Calculated properties

amorphous InGaZnO4 of low density (5.53 g/cm³), O atom (neighbours In at 2.09 Å (which has 6 O), In at 2.09 Å (6 O), In at 2.16 Å (6 O)), defect-free, quenched sample 3, 1 eV broadening, energy scale calibrated to ZnO's measured peak | r²SCAN with a full core hole (remark: such values missed their lab check; a learned potential made the glass) | O K-edge absorption onset at a cross section of 0.25 Mb: 531.35 eV | O K-edge XAS centroid (528–548 eV): 538.22 eV | O K-edge XANES peak energy (peak 1 of 3): 533.2 eV | O K-edge NEXAFS peak energy (2nd peak out of 3): 538.6 eV | energy of the 3rd of 3 absorption maxima at the oxygen K edge: 546.8 eV
adsorbate-free W(110), removal of one surface atom as W(g), 0.85 nm² surface cell | rev-vdW-DF2//r²SCAN+rVV10 (remark: not checked against measurements; an upper bound) | lowest removal energy found among the sites, with any ligands supplied by the surface: 10.59 eV
ordered Hf₀.₅Zr₀.₅O₂ (Pc), N interstitial, polar orthorhombic phase, Hf and Zr in alternate (001) planes, charge 0, spin 1/2, about C1 symmetry, nucleus: Zr with 7 O at 2.03 to 2.27 Å, 4.58 Å from the atom with the most spin | DD-PBE0 on HSE06 geometries | CQ(⁹¹Zr): 16.1 MHz | spin-up minus spin-down electron count in the atom's Voronoi cell: 0.003 electrons
amorphous SiO2 with 4.1 OH per nm², reaction O-H* + MoOF4 → O-MoOF3* + HF at a full inhibitor layer of (dimethylamino)trimethylsilane (bound by SiMe3(NMe2) + H* → SiC3H9* + C2H7N; 2.8 per nm²), less one molecule per cell,, 1.45 nm² cell | r²SCAN+rVV10 (remark: one patch of a glass that a learned potential made; the slab has a lower form) | Bader net atomic charge of the reacting O at the saddle point: -1.43 e | Bader net atomic charge of the reacting H at the saddle point: 0.69 e | Bader net atomic charge of the reacting Mo at the saddle point: 3.01 e | Bader net atomic charge of the reacting F at the saddle point: -0.73 e
gaseous Se(vinyl), name: vinylselenium | ωB97M-V//ωB97X-D3(BJ) (remark: not checked against measurements; a ground state's spin is unsure) | adiabatic IE with rearrangement upon ionization: 8.55 eV
Si(100)-(2×1) with one F on each dimer atom and adsorbed WCl₅, molecularly adsorbed at 0.85 per nm² | HSE06-D3//r²SCAN+rVV10 (remark: not checked against measurements) | adsorption energy (negative if bound): -0.77 eV
gas-phase reaction of MoCl₄ with (CH₃)₃CNH₂ to form Mo((CH₃)₃CNH)Cl₃ by proton transfer and HCl elimination | ωB97M-V//ωB97X-D3(BJ) (remark: this method missed its lab check on transition metals' reaction enthalpies) | ΔH of reaction at 298 K: 4.9 kJ mol⁻¹ | reaction Gibbs free energy (T = 100 °C, p = 1 bar): 11.1 kJ mol⁻¹ | reaction Gibbs free energy (T = 200 °C, p = 1 bar): 13.1 kJ mol⁻¹ | reaction Gibbs free energy (T = 300 °C, p = 1 bar): 15.1 kJ mol⁻¹ | reaction Gibbs free energy (T = 400 °C, p = 1 bar): 16.9 kJ mol⁻¹
a-InGaZnO (In:Ga:Zn = 1:3:6), O atom (bonded to 4 Zn; 3.24 Å from the defect) at an O vacancy holding two H (charge +2; as one H on metal and a hydroxyl; the missing O was bonded to 1 Ga and 3 Zn; nearest metals Ga at 1.8 Å, Zn at 2.1 Å, Zn at 2.3 Å, Zn at 2.8 Å and Zn at 3.3 Å) | r²SCAN (remark: such values missed their lab check; a learned potential made the glass; the structure isn't a minimum in HSE06) | electric quadrupole coupling constant C_Q of the O-17 nucleus: -2.35 MHz | ηQ: 0.39
aqueous cleavage of the In-O bond of In(OH)2(H2O)-OGa(OH)2(H2O) (a cluster model of an oxide of In, Ga, Zn or Sn, such as IGZO or ITO) by HCl, 3 additional explicit water molecules, 1 M preassociated etchant, incoming ligand binds to the metal first | LC-ωPBE-D3(BJ)/SMD//B3LYP-D4 (remark: this method missed its lab check; includes the metal's uptake of water; the metal may hold too few waters; forms with a further bridge, which can be much lower, were left out) | ΔGRC relative to isolated reactants (T = 25 °C): -89.9 kJ mol⁻¹ | G_rel of the 1st TS (forming In–Cl bond, 25 °C, zero at separated reactants): -50.3 kJ mol⁻¹ | G_rel of the intermediate after coordination of a new non-water ligand to the metal and before bond cleavage (25 °C, reference: separated reactants): -107.3 kJ mol⁻¹ | G(TS2) − G(separated reactants) for the In–O bond-breaking step at 25 °C: -73.7 kJ mol⁻¹ | relative free energy of the product complex (PC) at 25 °C, with the sum of the isolated reactants set to zero: -81.3 kJ mol⁻¹
beta-Ga2O3 (C2/m), As on O's site, on the O site with 4 Ga neighbours at a mean 2.01 Å, net spin 0 μB at charge +5 and 1 μB at charge +4 | DD-r²SCAN + one-dimensional multiphonon theory with HSE06 coupling (remark: it has rearranged away from the named sites; the same atoms are lower as another defect; one charge is never the lowest (negative U); an unsure charge correction; from an extrapolated curve; near or past the s-wave limit, so it only shows fast capture; such values missed their lab check badly, and real capture can be far faster) | direct multiphonon-emission cross section for conduction-band electron capture at 300 K, q = +5: 5.5e-14 cm²
B4 zinc monoxide, substitutional Ge on the Zn site, using elemental reference phases for the atomic chemical potentials | rev-vdW-DF2 with HSE06 band edges (remark: not checked against measurements) | ΔHf (EF = E_VBM + Eg/2): -1.12 eV | lowest-formation-energy charge state at midgap: 2 e
CH/t-WSi₂(112), Si-terminated surface, surface cell area 1.24 nm² | optB88-vdW//rev-vdW-DF2 (remark: not checked against measurements) | adsorbate formation energy averaged over the layer, 0.8 nm⁻², with chemical potentials set by CH₄(g) and H₂(g): 0.75 eV | adsorbate formation energy averaged over the layer, 3.2 nm⁻², with chemical potentials set by CH₄(g) and H₂(g): 0.83 eV | adsorbate formation energy averaged over the layer, 9.6 nm⁻², with chemical potentials set by CH₄(g) and H₂(g): 1.29 eV
one vanadium atom on an unsupported, defect-free monolayer of 1T-PtSe₂ | rev-vdW-DF2 on r²SCAN+rVV10 geometries (remark: not checked against measurements) | penetration barrier through the sheet from the most stable site: 1.72 eV
interstitial Ru atom in OSG (SiCOH) with two methyl groups per three Si atoms, in charge state +1, mean value across supercells | r²SCAN+rVV10 on r²SCAN geometries (remark: not checked against measurements; the glass is a bond-switching model) | overall barrier to travel 10 Å from the most stable position: 0.72 eV
clean (110) surface of molybdenum, C atom (bonded to H, 2 C and Co, and to Mo of the surface) of intact adsorbed CoCp2, at a coverage of 0.89/nm² | RPBE ΔSCF on r²SCAN+rVV10 geometries (remark: not checked against measurements; partly dissociated, with a bond stretched by over 18%) | C 1s CLS relative to C coordinated to 4 H in an isolated CH₄ molecule, with the pre-adsorption surface work function added: -1.88 eV
reaction AlCpCl* → Al(Cp)* + Cl* on Al-terminated γ-TiAl(110) | rev-vdW-DF2 (remark: this method puts whole depositions too far uphill) | reaction energy at infinite separation of the adsorbed species: 0.25 eV
reaction TiBr4* + SiH3* → TiBr3* + SiH3Br* on Si-terminated C49-TiSi2(021) (axes a < c < b) | harmonic transition-state theory on rev-vdW-DF2 (remark: this method missed its lab check on barriers; the barrier may be too low, as DFT didn't follow the whole path; a lower minimum lies just before the saddle; DFT didn't follow the whole path) | log10 of the forward rate constant in s⁻¹ at 200 °C, per site at unit coverages: 5.2 | log10 of the forward rate constant in s⁻¹ at 300 °C, per site at unit coverages: 6.4 | log10 of the forward rate constant in s⁻¹ at 400 °C, per site at unit coverages: 7.3
reaction Rh(acac)(CO)* → Rh(CO)* + acac* on Al/Rh-terminated RhAl(110), acac: acetylacetonate | r²SCAN+rVV10//rev-vdW-DF2 (remark: the same calculation in rev-vdW-DF2 missed its lab check) | activation energy from the adsorbed reactant: 0.84 eV
Si surface vacancy on C49 ZrSi₂(021) (Si-terminated), top atoms rearranged into the most stable geometry found in the bulk-terminated surface cell | RPBE (remark: the same calculation in r2SCAN missed its lab check on pure metals' adatoms; uses lower magnetic states in which it wasn't relaxed) | energy barrier to migration parallel to [100]: 0.54 eV | ΔEf + ΔEm for diffusive transport along [100], stoichiometric crystal at 300 °C: 1.57 eV
BH3 adsorbed on hydroxylated anatase TiO2(001), with 4.7 terminal OH per nm², coverage 0.78 per nm², intact | rev-vdW-DF2//r²SCAN+rVV10 (remark: not checked against measurements; the real surface's reconstruction is left out; counts from the monomer, though the vapour can be largely dimers; at best metastable, as a reacted form is lower in r2SCAN+rVV10) | adsorption energy (negative if bound): -1.16 eV
zinc-blende gallium monoarsenide, Ir interstitial, total spin moment of 1 μB in the 0 charge state and 0 μB in the -1 charge state | HSE (remark: other motions may carry the capture; the carrier changes its orbital on the way; such barriers missed their lab check, and real ones can be far lower) | nonradiative hole capture barrier in the Marcus approximation, charge state -1 before capture: 0.70 eV
Cu substituting for Ni at the Σ5 (310)[001] symmetric tilt grain boundary in CsCl-type NiAl, 1.29 solute atoms per nm² | RPBE (remark: not checked against measurements) | segregation energy from the same sort of site in bulk NiAl (negative if bound) at the most stable site: -0.25 eV
Al₅W (P6₃22), substitutional Cl on the Al site, Al(2d) site | GGA-PBEsol (remark: not checked against measurements) | formation energy above that of the most favorable Cl site, at the Al-rich extreme where the formation energy of a native defect falls to zero: 1.38 eV | formation energy above that of the most favorable Cl site, at the W-rich extreme where the formation energy of a native defect falls to zero: 0.27 eV | defect formation energy relative to the lowest-energy Cl site, with chemical potentials halfway between their extremes: 0.27 eV
amorphous In-Ga-Zn oxide (In:Ga:Zn = 2:1:1), In atom (bonded to 5 O; 2.09 Å from the defect) at an O vacancy (charge +2; the missing O was bonded to 3 In and 1 Zn; nearest metals In at 2.1 Å, In at 2.4 Å, Zn at 2.5 Å, In at 2.8 Å and Zn at 3.1 Å) | r²SCAN (remark: such values missed their lab check, which had only other elements; a learned potential made the glass; includes a lasting rearrangement of the glass) | ¹¹⁵In quadrupolar coupling constant C_Q: -185 MHz | ηQ: 0.49
the third transition state in the aqueous cleavage of the Si-N bond of Si(NHSiH3)2(NH2)-NHSiH3 (a cluster model of silicon nitride) by H3PO4, 3 further explicit waters, etchant at 1 mol/L, associative path; at this point: Si-N breaks | ωB97M-V/SMD//B3LYP-D4 | Si-N WBO (bond to leaving group): 0.16 | IAO charge on the central Si atom: 1.79 e | partial charge on the leaving nitrogen from intrinsic atomic orbital analysis: -0.99 e
an O vacancy with added S near the interface of amorphous HfO2 on amorphous In3GaZn2O8, 0.5 Å into the amorphous In3GaZn2O8 from interface 1 | TASK (remark: one site in one model; the glass itself may hold the carrier; the same calculation in HSE06 missed its lab check) | thermodynamic charge-state transition energy (+2/0) measured from the valence band top of amorphous In₃GaZn₂O₈: 0.24 eV
a-InGaZnO (In:Ga:Zn = 2:1:2), interstitial H (charge 0; as H on metal; nearest metals Zn at 1.7 Å, In at 2.0 Å, Zn at 3.1 Å, In at 3.2 Å and Ga at 3.3 Å) | LAK on r²SCAN geometries (remark: not checked against measurements; a learned potential made the glass; the structure isn't a minimum in HSE06; this form is never the stable one in HSE06) | standard deviation of the full EPR spectrum due to In, Ga and H hyperfine splittings: 20.8 mT | overall ESR hyperfine broadening from In, Ga and H nuclei (standard deviation σ, single dominant nucleus excluded): 17.4 mT | fractional spin participation ratio in a supercell of approximately 160 atoms: 0.054
wurtzite GaN (P63mc), Ca on Ga's site next to P on N's site, charge +1, C1 symmetry, local vibrational mode: the highest of 3, in a phonon gap | r²SCAN (remark: its lab check passed, but had no case like this) | change in harmonic vibrational frequency upon ¹⁵N labeling of one ¹⁴N located 1.82 Å from the P of the defect: -3.7 cm^-1
the gas-phase dissociative ionization e⁻ + Ir(acac)(C2H4) → Ir(C2H4) + acac⁺ (rearranged) + 2 e⁻, acac: acetylacetonato | ωB97M-V//ωB97X-D3(BJ) (remark: not checked against measurements) | thermochemical onset at 0 K: 11.95 eV
Rh₂Si (Pnma), Rh interstitial | r²SCAN (remark: not checked against measurements) | effective defect formation energy in the stoichiometric compound at 300 °C: 4.14 eV
chlorinated m-HfO₂(1̄11), Cl areal density 9.2 × 10¹⁴ cm⁻², top Hf atom (originally bonded to 4 O and 3 Cl) carrying 1 CO, 1.31 nm² surface cell | r²SCAN+rVV10 (remark: includes the strain of a crowded layer) | Bader charge on Hf: 2.47 e | Σq_Bader over the ligands: 0.01 e | displacement of the Hf atom toward the vacuum: 3.61 angstrom | minimum Hf-surface bond length: 2.42 angstrom | number of surface bonds retained by the Hf atom: 3
gas-phase ion-pair dissociation e⁻ + HONO → NO₂⁺ + H⁻ + e⁻, parent molecule: nitrous acid | r²SCAN-D4//ωB97X-D3(BJ) (remark: not checked against measurements) | thermochemical onset at 0 K: 11.93 eV